Simulation summary

YMoO3 (space group Pnma), neutral Mo vacancy, Mo-rich
functional: r2SCAN+U
net magnetic moment change Δμ: 0.0 Bohr magnetons

chalcopyrite ZnSnN2, neutral tin-site vacancy (VSn), Sn-rich
functional: r²SCAN
net magnetic moment change Δμ: 0.0 Bohr magnetons

SnSeS (space group P63mc), neutral S vacancy, S-rich
functional: r2SCAN+rVV10
net magnetic moment change Δμ: 0.0 Bohr magnetons

Mg3Nb2O8 (space group Cmce), neutral magnesium-site vacancy (VMg), site 8e at 0.25 0.13 0.25, Mg-rich
functional: r²SCAN
net magnetic moment change Δμ: 0.0 Bohr magnetons

Ag2SnSe2S (space group Cmc21), neutral tin-site vacancy (VSn), Sn-rich
functional: r2SCAN+rVV10
net magnetic moment change Δμ: 0.0 Bohr magnetons

CdO (space group R3m), neutral oxygen-site vacancy (VO), site 3a at 0 0 0.53, O-rich
functional: r²SCAN
net magnetic moment change Δμ: 0.0 Bohr magnetons

MnCrF5 (space group C2/c), neutral Mn vacancy, Mn-rich
functional: r2SCAN+U
net magnetic moment change Δμ: -7 Bohr magnetons

GeSiS4 (space group I-4), neutral Ge vacancy, Ge-rich
functional: r²SCAN
net magnetic moment change Δμ: 0.0 Bohr magnetons